Calculated properties

HSE06 predicts that Hf_Zn point defect close to the interface of amorphous HfO2 on amorphous InGaZn4O7 (2.1 Å into the amorphous InGaZn4O7 from interface 1) (remark: one site in one model; shallow levels aren't counted) has an equilibrium charge state over the entire bandgap of amorphous InGaZn4O7 of 2 e.

HISS gives Al_Zn point defect close to the interface of amorphous Al2O3 on amorphous InGaZn4O7 (2.3 Å into the amorphous InGaZn4O7 from interface 1) (remark: one site in one model; shallow levels aren't counted) an equilibrium charge state over the entire bandgap of amorphous InGaZn4O7 of 1 e.